First-principles data

hexagonal copper germanide (Cu₃Ge) in #194 was studied in r2SCAN, where its calculated density equals 8.83 g/cc, its formation energy with respect to competing phases equals 19 meV/atom, its cohesive energy Ec equals 3.87 eV/atom and its density of states at the Fermi energy equals 0.25 per eV per atom.